{"formula": "a Si dangling bond (backed by two O and one Si) near the interface of SiO2 on Si(111)", "case": "1.4 Å into the amorphous SiO2 from interface 1, total charge 0, reaction: Si• + NH3 → Si-NH2 + H", "xc": "LC-ωPBE", "remark": "one path at one site in one model; the bonds that change differ from those named; the released atom ends up bonded, not free; only one step of a longer route, starting from an intermediate; not checked against measurements", "energy of the transition state relative to the neutral dangling bond alone and NH3 in the gas [eV]": -0.13}